Computed values

compound  system  functional  remark  result
HfSiO4 in the amorphous state  reaction Hf-O + HBr → Hf-Br + H-O of one molecule with one Hf-O bond, at one 2.11 Å bond picked as typical, with the attacked Hf bonded to 6 O, and the leaving O to 1 Si and 2 Hf at angles of 92° and 135° to the bond  PBE0-D3(BJ) on r2SCAN+rVV10 geometries  the same calculation in r2SCAN+rVV10 missed its lab check on reaction energies; a learned potential made the glass; other bonds change too; the search is unsure in glasses with a metal; the attacked bond doesn't fully break  ΔEr with respect to the isolated gas molecule and the empty glass host (exothermic if < 0) 1.06 eV
Si dangling bond (backed by three O) with added F near the interface of SiO2 on Si(001) under 1.5% biaxial tension  3.6 Å into the amorphous SiO2 from interface 2  r2SCAN  one site in one model; the site was built around H, so may be tight; a lower structure may be missing; not checked against measurements  Eb(F) at constant q = 0 (vs. free F atom, Eb > 0 means bound) 7.04 eV; BE relative to gas-phase atomic F (EF − EV = 0 in Si, positive = favorable binding) 7.04 eV; F binding energy with respect to the isolated atom, Fermi energy at the centre of the Si band gap (positive if binding is favourable) 7.04 eV; binding energy referenced to a single F atom in vacuum (n-type limit with EF at the Si CBM, positive for exothermic binding) 7.04 eV
α-Al2O3  cobalt interstitial defect, charge +1, spin 1, about S6 symmetry  PBEsol on HSE06 geometries  -  sum of Al atomic spin populations -0.02 electrons; sum of Co atomic spin populations 1.75 electrons; sum of O atomic spin populations 0.27 electrons
amorphous indium gallium oxide with an atomic In:Ga ratio of 1:2  O atom (neighbours Ga at 1.90 Å (which has 3 O), Ga at 1.91 Å (5 O), In at 2.14 Å (6 O); 2.98 Å from the defect) at an O vacancy holding one H (charge -1; as H on metal; the missing O was bonded to 3 Ga; nearest metals Ga at 1.9 Å, Ga at 2.2 Å, Ga at 2.5 Å, Ga at 2.5 Å and Ga at 2.9 Å)  r2SCAN  such values missed their lab check; a learned potential made the glass; metals trap two of the electrons, and in HSE06 such forms are almost never as stable as charge +1; includes a lasting rearrangement of the glass  ¹⁷O C_Q 5.63 MHz; electric field gradient asymmetry parameter 0.30